Computed values

| crystal | symmetry | theory | remark | E_f [eV per atom] |
|---|---|---|---|---|
| WReS3Se | P3m1 | LDA | doubtful: it includes the strain energy of another functional's geometry | -0.76 |
| ZrTiPt2Si4 | Pm | PBE | - | -0.63 |
| CrVMoO7 | P-1 | PBE+U | - | -2.23 |
| KScHf2O6 | Amm2 | LDA | doubtful: it includes the strain energy of another functional's geometry | -3.63 |
| BaSrNb2O6 | P4/mmm | SCAN | doubtful: it includes the strain energy of another functional's geometry | -3.04 |
| K2TiAs2 | Ibam | PBEsol | doubtful: it includes the strain energy of another functional's geometry | -0.60 |
| ordered WSe1.25Te0.75 | Pm | LDA | doubtful: it includes the strain energy of another functional's geometry | -0.39 |
| LiMgFeF6 | P-31c | PBE+U | - | -3.18 |